DFT results

1. OsSiTe in Pmn21: r2SCAN+rVV10 calculated bandgap 0.74 eV